Simulation summary

Boltzmann equation in r2SCAN+rVV10 predicts that Ag2Au2SiSe4 (C2, No. 5) (temperature: 300) has a r2SCAN Boltzmann-equation mean phonon linewidth relative to frequency at 300 K of 11.63 %.
Slack's formula on r2SCAN's elastic constants predicts that Mg2Sn(CN2)N2 (P-3m1, No. 164) has a κL (Slack, 300 K) of 2.6 W/(m K).